According to r2SCAN+U, the zirconium vanadium oxide Zr₁₅VO₃₂ (P1, triclinic) has an other spins edge below the valence band top of 0.91 eV and an other spins edge above the conduction band bottom of 0.72 eV.

At the r2SCAN+U level, CuMnTeO₆ (Pc, monoclinic) shows an other spins edge below the valence band top of 0.56 eV and an other spins edge above the conduction band bottom of 1.06 eV.

At the r²SCAN level, the lithium europium niobium nitride Li₃Eu₂NbN₄ (C2/c, monoclinic) shows an other spins edge below the valence band top of 2.38 eV and an other spins edge above the conduction band bottom of 0.32 eV.

At the r²SCAN level, the lanthanum silver fluoride LaAg₆F₁₂ (R3̄, rhombohedral) shows an other spins edge below the valence band top of 0.28 eV and an other spins edge above the conduction band bottom of 2.31 eV.

According to r2SCAN+U, Np₃CmO₈ (P1̄, triclinic) has an other spins edge below the valence band top of 1.73 eV and an other spins edge above the conduction band bottom of 1.11 eV.

According to r2SCAN+rVV10, the barium chromium sulfide Ba₂CrS₄ (Pnma, orthorhombic) has an other spins edge below the valence band top of 0.98 eV and an other spins edge above the conduction band bottom of 0.68 eV.

According to r²SCAN, LiCe2HO3 (Immm) has an other spins edge below the valence band top of 2.37 eV and an other spins edge above the conduction band bottom of 0.15 eV.

At the r2SCAN+U level, Tl2Cd3PuF12 (R-3m) shows an other spins edge below the valence band top of 0.19 eV and an other spins edge above the conduction band bottom of 0.94 eV.

According to r2SCAN+U, the rubidium sodium cerium bromide Rb₂NaCeBr₆ (P2₁/c, monoclinic) has an other spins edge below the valence band top of 1.55 eV and an other spins edge above the conduction band bottom of 0.87 eV.

At the r2SCAN+U level, the cerium zirconium fluoride CeZrF₇ (P2₁, monoclinic) shows an other spins edge below the valence band top of 4.34 eV and an other spins edge above the conduction band bottom of 0.65 eV.

At the r2SCAN+U level, Tutton salt Cs₂Fe(SO₄)₂·6H₂O shows an other spins edge below the valence band top of 1.48 eV and an other spins edge above the conduction band bottom of 0.09 eV.

According to r2SCAN+rVV10, K3CmAs2S8 (C2/c) has an other spins edge below the valence band top of 0.05 eV and an other spins edge above the conduction band bottom of 0.01 eV.

At the r2SCAN+U level, Na₄NiPoO₆ (P1̄, triclinic) shows an other spins edge below the valence band top of 0.53 eV and an other spins edge above the conduction band bottom of 0.07 eV.

According to r2SCAN+U, ZnMn3O(PO4)3 (P21/m) has an other spins edge below the valence band top of 0.51 eV and an other spins edge above the conduction band bottom of 0.37 eV.

At the r2SCAN+rVV10 level, the rubidium cerium scandium selenide Rb₂CeScSe₄ (P2/m, monoclinic) shows an other spins edge below the valence band top of 1.46 eV and an other spins edge above the conduction band bottom of 0.05 eV.

At the r2SCAN+U level, the lanthanum molybdenum oxide La₇Mo₇O₃₀ (R3̄, rhombohedral) shows an other spins edge below the valence band top of 1.76 eV and an other spins edge above the conduction band bottom of 0.11 eV.

According to r²SCAN, Ra3Yb4O9 (R32) has an other spins edge below the valence band top of 0.53 eV and an other spins edge above the conduction band bottom of 2.32 eV.

At the r2SCAN+U level, the rubidium copper cobalt fluoride Rb₂CuCo₃F₁₂ (P1̄, triclinic) shows an other spins edge below the valence band top of 0.06 eV and an other spins edge above the conduction band bottom of 0.34 eV.

At the r²SCAN level, the potassium protactinium fluoride K₃PaF₇ (Cm, monoclinic) shows an other spins edge below the valence band top of 5.41 eV and an other spins edge above the conduction band bottom of 0.12 eV.

According to r2SCAN+U, VOF₂ (Cc, monoclinic) has an other spins edge below the valence band top of 0.16 eV and an other spins edge above the conduction band bottom of 0.33 eV.

According to r2SCAN+U, Sm3FeO6 (Cmc21) has an other spins edge below the valence band top of 0.22 eV and an other spins edge above the conduction band bottom of 1.28 eV.

At the r2SCAN+U+rVV10 level, KGe₂VCl₈ (P1̄, triclinic) shows an other spins edge below the valence band top of 0.45 eV and an other spins edge above the conduction band bottom of 1.20 eV.

At the r2SCAN+U+rVV10 level, the chromium fluoride CrF₄ (P2₁/c, monoclinic) shows an other spins edge below the valence band top of 1.65 eV and an other spins edge above the conduction band bottom of 1.53 eV.

According to r2SCAN+U, the potassium neptunium oxide KNpO₃ (Pnma, orthorhombic) has an other spins edge below the valence band top of 1.03 eV and an other spins edge above the conduction band bottom of 0.63 eV.